r2SCAN+rVV10 with HSE06 band edges gives BaSnO3 (110) (Pm-3m) with a PtS (101) (P42/mmc) overlayer a valence offset (film less substrate) of 1.87 eV and a conduction offset (film less substrate) of 0.856 eV.